Computed values

| Compound | System | Method | Remark | Energy referenced to the wurtzite film [meV per formula unit] |
|---|---|---|---|---|
| h-BN-like Al<sub>0.75</sub>Sc<sub>0.25</sub>N with 8.33% Y substitution on the cation sublattice, layers constrained to be planar | clamped to the wurtzite phase's (0001) plane at -1% biaxial strain, one quasi-random Al32Sc12Y4N48 cell | LDA | not checked against measurements | 297.3 |
| layered hexagonal (held flat) ZnO | clamped to the wurtzite phase's (0001) plane at -3% biaxial strain | LDA | not checked against measurements | 490.4 |
| h-BN-like AlN with 8.33% In substitution on the cation sublattice, layers constrained to be planar | clamped to the wurtzite phase's (0001) plane at -3% biaxial strain, one quasi-random Al44In4N48 cell | PBEsol | not checked against measurements | 694.5 |
| layered hexagonal AlN co-doped with 16.7 cat% Mg and 8.33 cat% Ta, held flat | clamped to the wurtzite phase's (0001) plane at +1% biaxial strain, one quasi-random Al36Mg8Ta4N48 cell | r²SCAN | not checked against measurements | 255.2 |
| h-BN-like Al<sub>0.75</sub>Sc<sub>0.25</sub>N with 16.7% La substitution on the cation sublattice, layers constrained to be planar | clamped to the wurtzite phase's (0001) plane at +1% biaxial strain, one quasi-random Al28Sc12La8N48 cell | HSE06 on r2SCAN+rVV10 geometries | not checked against measurements | 264.3 |
| h-BN-like GaN with 8.33% La substitution on the cation sublattice, layers constrained to be planar | clamped to the wurtzite phase's (0001) plane at +2% biaxial strain, one quasi-random Ga44La4N48 cell | r2SCAN+rVV10 | not checked against measurements | 431.5 |
| h-BN-like Al<sub>0.67</sub>Sc<sub>0.33</sub>N with 8.33% Y substitution on the cation sublattice, layers constrained to be planar | clamped to the wurtzite phase's (0001) plane at +1% biaxial strain, one quasi-random Al28Sc16Y4N48 cell | r²SCAN | not checked against measurements | 177.4 |
| h-BN-like Al<sub>0.75</sub>Sc<sub>0.25</sub>N with 16.7% Y substitution on the cation sublattice, layers constrained to be planar | clamped to the wurtzite phase's (0001) plane at -2% biaxial strain, one quasi-random Al28Sc12Y8N48 cell | LDA | not checked against measurements | 298.8 |
| h-BN-like GaN with 33.3% Y substitution on the cation sublattice, layers constrained to be planar | clamped to the wurtzite phase's (0001) plane at -1% biaxial strain, one quasi-random Ga32Y16N48 cell | r2SCAN+rVV10 | not checked against measurements | 368.4 |
| h-BN-like GaN with 33.3% In substitution on the cation sublattice, layers constrained to be planar | clamped to the wurtzite phase's (0001) plane at 0% biaxial strain, one quasi-random Ga32In16N48 cell | r²SCAN | not checked against measurements | 509.2 |
| h-BN-like Al<sub>0.67</sub>Sc<sub>0.33</sub>N with 8.33% B substitution on the cation sublattice, layers constrained to be planar | clamped to the wurtzite phase's (0001) plane at -1% biaxial strain, one quasi-random Al28Sc16B4N48 cell | r2SCAN+rVV10 | not checked against measurements | 227.3 |
| layered hexagonal (held flat) GaN with Sc on 41.7% of the cation sites | clamped to the wurtzite phase's (0001) plane at +1% biaxial strain, one quasi-random Ga28Sc20N48 cell | r²SCAN | not checked against measurements | 213.7 |
| h-BN-like GaN with 33.3% La substitution on the cation sublattice, layers constrained to be planar | clamped to the wurtzite phase's (0001) plane at +2% biaxial strain, one quasi-random Ga32La16N48 cell | PBEsol | not checked against measurements | 277.0 |
| h-BN-like Al<sub>0.75</sub>Sc<sub>0.25</sub>N with 8.33% B substitution on the cation sublattice, layers constrained to be planar | clamped to the wurtzite phase's (0001) plane at -1% biaxial strain, one quasi-random Al32Sc12B4N48 cell | LDA | not checked against measurements | 212.6 |
| h-BN-like AlN with 8.33% Gd substitution on the cation sublattice, layers constrained to be planar | clamped to the wurtzite phase's (0001) plane at +2% biaxial strain, one quasi-random Al44Gd4N48 cell | r²SCAN | not checked against measurements | 294.7 |
| h-BN-like GaN with 8.33% Gd substitution on the cation sublattice, layers constrained to be planar | clamped to the wurtzite phase's (0001) plane at 0% biaxial strain, one quasi-random Ga44Gd4N48 cell | r²SCAN | not checked against measurements | 503.6 |
| h-BN-like ZnO with 33.3% Mg substitution on the cation sublattice, layers constrained to be planar | clamped to the wurtzite phase's (0001) plane at -3% biaxial strain, one quasi-random Zn32Mg16O48 cell | HSE06 on r2SCAN+rVV10 geometries | not checked against measurements | 361.0 |
| h-BN-like Al<sub>0.67</sub>Sc<sub>0.33</sub>N with 8.33% Ga substitution on the cation sublattice, layers constrained to be planar | clamped to the wurtzite phase's (0001) plane at -2% biaxial strain, one quasi-random Al28Sc16Ga4N48 cell | r2SCAN+rVV10 | not checked against measurements | 392.4 |
| h-BN-like GaN with 16.7% B substitution on the cation sublattice, layers constrained to be planar | clamped to the wurtzite phase's (0001) plane at 0% biaxial strain, one quasi-random Ga40B8N48 cell | r²SCAN | not checked against measurements | 395.9 |
| h-BN-like AlN with 8.33% Sc substitution on the cation sublattice, layers constrained to be planar | clamped to the wurtzite phase's (0001) plane at -2% biaxial strain, one quasi-random Al44Sc4N48 cell | PBEsol | not checked against measurements | 504.6 |
| h-BN-like AlN with 33.3% In substitution on the cation sublattice, layers constrained to be planar | clamped to the wurtzite phase's (0001) plane at +2% biaxial strain, one quasi-random Al32In16N48 cell | PBEsol | not checked against measurements | 367.5 |
| h-BN-like Al<sub>0.67</sub>Sc<sub>0.33</sub>N with 16.7% B substitution on the cation sublattice, layers constrained to be planar | clamped to the wurtzite phase's (0001) plane at +3% biaxial strain, one quasi-random Al24Sc16B8N48 cell | LDA | not checked against measurements | 156.7 |
| layered hexagonal (held flat) AlN with Lu on 16.7% of the cation sites | clamped to the wurtzite phase's (0001) plane at +2% biaxial strain, one quasi-random Al40Lu8N48 cell | HSE06 on r2SCAN+rVV10 geometries | not checked against measurements | 258.6 |
| h-BN-like AlN with 27.1% Sc substitution on the cation sublattice, layers constrained to be planar | clamped to the wurtzite phase's (0001) plane at 0% biaxial strain, one quasi-random Al35Sc13N48 cell | PBEsol | not checked against measurements | 231.1 |